First-principles data

Calculations on ZnIn6Bi (C2/m) with r²SCAN yield a reflectance (450 nm) of 86 %, a reflectance (550 nm) of 84 %, a reflectance (633 nm) of 84 % and a reflectance (650 nm) of 84 %. Calculations on the Ba-Au-Sn compound BaAu6Sn4 (P-6, hexagonal) with r²SCAN yield a mean Bader charge (Ba) of 1.38 e, a mean Bader charge (Au) of -0.65 e and a mean Bader charge (Sn) of 0.64 e. Calculations on cesium potassium indium hydride (Cs2KInH6) (Fm-3m, cubic) with r²SCAN yield an electrons per atom (filled shells, In 5p) of 2.0, a band centre from the valence band top (filled shells, In 5p) of -2.27 eV, an electrons per atom (filled shells, H 1s) of 1.4 and a band centre from the valence band top (filled shells, H 1s) of -1.54 eV. With r²SCAN+rVV10, we obtain for PdAu2Te6 (P-31m) a density of 9.22 g/cm³. Calculations on K4AtO5 (I4, tetragonal) with HSE06 yield a calculated band gap of 1.68 eV. With r²SCAN, we obtain for CaAgP (P4/nmm) a calculated least direct gap of 0.60 eV. Calculations on lanthanum americium oxide (La3AmO7) (Cmcm, orthorhombic) with r²SCAN shifted to the HSE06 gap yield a refractive index at long wavelengths of 2.10, an electronic permittivity of 4.40, a refractive index at 589 nm of 2.18, a birefringence at long wavelengths of 0.051, a birefringence at 589 nm of 0.039 and an onset of direct absorption at 1 per μm of 2.78 eV. With r²SCAN, we obtain for the Y-Cu-Zn compound Y2CuZn (P4/mmm, tetragonal) an interband ε2 (3 eV) of 9.5 and an interband ε2 (5 eV) of 6.4. Calculations on the Sr-Ca-Ag compound SrCaAg4 (Imm2, orthorhombic) with r²SCAN yield a formation energy of -0.28 eV/atom. With r²SCAN, we obtain for Pr3Sb5O12 (I-43m, cubic) an elastic constant (C11) of 122 GPa, an elastic constant (C12) of 31.3 GPa and an elastic constant (C44) of 38.3 GPa. Calculations on copper platinum chloride (CuPtCl4) (C2/c, monoclinic) with r²SCAN+U+rVV10 yield a formation energy of -0.59 eV/atom. Calculations on lanthanum yttrium indium telluride (La2YIn3Te6) (C2/m, monoclinic) with r²SCAN+rVV10 shifted to the HSE06 gap yield a calculated onset above band gap of 1.35 eV, an onset of direct absorption at 10 per μm of 2.42 eV, a direct absorption at 589 nm of 5.6 per μm and an efficiency of an ideal solar cell 0.5 μm thick by direct absorption of 3.3 %. With r²SCAN, we obtain for the Mössbauer signal from 121Sb nuclei in RbSbO(OH)4 (P-1, triclinic) an isomer shift against InSb (Sb) of 8.15 mm/s, a quadrupole coupling (Sb) of -2.35 mm/s, a field gradient Vzz (Sb) of 5.36 ×10²¹ V/m² and a field gradient's asymmetry (Sb) of 0.84. Calculations on cesium potassium yttrium arsenide (Cs2KYAs2) (Ibam, orthorhombic) with r²SCAN+rVV10 yield a field gradient Vzz (Cs) of -5.08 ×10²¹ V/m², a field gradient's asymmetry (Cs) of 0.57, a quadrupole coupling size (Cs) of 0.421 MHz, a highest NQR line (Cs) of 0.087 MHz, a field gradient Vzz (K) of -3.02 ×10²¹ V/m² and a field gradient's asymmetry (K) of 0.42. Calculations on the Ba-Pd-Au-Ga compound Ba2PdAu4Ga3 (P-4m2, tetragonal) with r²SCAN yield an interband ε2 (3 eV) of 6.7 and an interband ε2 (5 eV) of 6.5. Calculations on HgH2F3 (P21/m, monoclinic) with r²SCAN+rVV10 yield a daylight through a 10 nm film of 99 %, a width of hyperbolic range of 2.46 eV and a mean interband ε2 from 800 to 2500 nm of 0.01. Calculations on Sc2GeSe (R-3m, rhombohedral) with r²SCAN yield a states at the Fermi level of 0.15 per eV per atom. Calculations on strontium cobalt oxide (Sr2Co2O5) (Pm, monoclinic) with r²SCAN+U yield a calculated whole band gap of the insulating spin of 1.57 eV. Calculations on magnesium ruthenium silicide (MgRuSi) (Fmmm, orthorhombic) with r²SCAN yield an absorption of a small sphere in water (400 to 700 nm) of 11 μm²/μm³ and an absorption of a small sphere in water (700 to 1350 nm) of 8.5 μm²/μm³. Calculations on MnSb4SeS6 (C2/m, monoclinic) with r²SCAN+rVV10 yield a Curie Weiss temperature of -89 K. With r²SCAN, we obtain for yttrium tantalum oxide (Y6TaO12) (R-3, rhombohedral) a formation energy of -3.66 eV/atom. With r²SCAN+rVV10, we obtain for SnTeI6 (C2/m, monoclinic) a states at Fermi level with spin-orbit coupling of 0.04 per eV per atom. With r²SCAN, we obtain for tantalum cobalt aluminum antimonide (Ta2Co2AlSb) (I-42d, tetragonal) a formation energy of -0.35 eV/atom. With r²SCAN+rVV10, we obtain for lithium gallium tin selenide (LiGaSnSe4) (I-4, tetragonal) a quadrupole coupling size (Ga) of 6.74 MHz, a highest NQR line (Ga) of 3.37 MHz, a field gradient Vzz (Sn) of -0.28 ×10²¹ V/m², a field gradient's asymmetry (Sn) of 0.00, a field gradient Vzz (Se) of -31.0 ×10²¹ V/m² and a field gradient's asymmetry (Se) of 0.78.